DFT results

formula & space group & system & theory & remark & result \\
\hline
hexagonal diamond Si & P63/mmc & substitutional Li, 1 out of 48 & DFT-PBEsol & doubtful: the moment doesn't fit the electron count, so bands are partly filled on this k-mesh & total magnetic moment per cell 1.25 μ_B; max. atomic spin moment ms 0.107 μ_B \\
SrSiO3 & Pm-3m & Ni substituting for Si, 1 in 8 & DFT-r2SCAN & doubtful: the moment doesn't fit the electron count, so bands are partly filled on this k-mesh & total magnetic moment per cell 3.1 μ_B; max. atomic spin moment ms 1.856 μ_B \\
chalcopyrite MgSiP2 & - & Re atom occupying a Si lattice site, 1 out of 8 & DFT-r2SCAN & - & total magnetic moment per cell 0.997 μ_B; max. atomic spin moment ms 0.630 μ_B \\
orthorhombic CaZrO3 & Pnma & P substituting for O (4-fold site), 1 in 24 & DFT-PBEsol & - & total magnetic moment per cell 1 μ_B; max. atomic spin moment ms 0.311 μ_B \\
pyrite-type SiN2 & - & Cd atom occupying a Si lattice site, 6.25% Cd doping & DFT-PBEsol & - & total magnetic moment per cell 1.938 μ_B; max. atomic spin moment ms 0.235 μ_B \\
K2AuMnBr6 & P-1 & Cs atom occupying a K lattice site, 1 out of 6 & DFT-r2SCAN & - & total magnetic moment per cell 12 μ_B; max. atomic spin moment ms 3.977 μ_B \\
Y3CuSnS7 & P63 & P substituting for S (site 1 of 3), 1 in 14 & DFT-PBEsol & doubtful & total magnetic moment per cell 0.332 μ_B; max. atomic spin moment ms 0.087 μ_B \\
TiCo3Al2 & Cmmm & neutral Al-site vacancy (site 2 of 3), 36 atoms/cell & DFT-PBEsol & doubtful & total magnetic moment per cell 0.000 μ_B \\
ScVP2O8 & C2/m & neutral V interstitial, 36-atom cell & r2SCAN+D3(BJ) & - & total magnetic moment per cell 11 μ_B; max. atomic spin moment ms 2.301 μ_B \\
IrAsTe & Pmn21 & neutral Ir-on-Te antisite, 24 atoms/cell & DFT-PBEsol & doubtful: the moment doesn't fit the electron count, so bands are partly filled on this k-mesh & total magnetic moment per cell 0.754 μ_B; max. atomic spin moment ms 0.254 μ_B \\
MgZn4O5 & R3m & N atom occupying an O lattice site (site 4 of 5), 20% N doping & DFT-r2SCAN & doubtful: the moment doesn't fit the electron count, so bands are partly filled on this k-mesh & total magnetic moment per cell 0.526 μ_B; max. atomic spin moment ms 0.330 μ_B \\
wolframite-type ZnWO4 & - & Pd atom occupying a Zn lattice site, 1 out of 4 & r2SCAN+rVV10 & - & total magnetic moment per cell 2 μ_B; max. atomic spin moment ms 1.311 μ_B \\
GaAlP2 & P3m1 & neutral Al vacancy, 36-atom cell & DFT-r2SCAN & doubtful: the moment doesn't fit the electron count, so bands are partly filled on this k-mesh & total magnetic moment per cell 1.221 μ_B; max. atomic spin moment ms 0.325 μ_B \\
HgZn7S4Te4 & P3m1 & As atom occupying a Te lattice site (site 4 of 4), 1 out of 12 & r2SCAN+D3(BJ) & doubtful & total magnetic moment per cell 0.052 μ_B; max. atomic spin moment ms 0.015 μ_B \\
Cd2HgSe2Te & P3m1 & Sb atom occupying a Te lattice site, 1 out of 4 & rSCAN & doubtful: the moment doesn't fit the electron count, so bands are partly filled on this k-mesh & total magnetic moment per cell 0.556 μ_B; max. atomic spin moment ms 0.101 μ_B \\
TeO3 & R-3c & Ti substituting for Te, 1 in 8 & mBJ & - & total magnetic moment per cell 2 μ_B; max. atomic spin moment ms 0.322 μ_B \\